First-principles data

With r2SCAN, we obtain for Ca2Pd3Sb4 [I4/mmm] a density ρ of 6.96 g/cm3, a decomposition energy (negative if stable) of 20 meV/atom, an E_coh of 3.73 eV per atom and a density of states at the Fermi energy of 0.41 per eV per atom.

Calculations on AsIrTe [P2_13] with DD-r2SCANH with spin-orbit coupling yield a bandgap difference (lowest direct − fundamental, DD-r2SCANH) of 0.54 eV.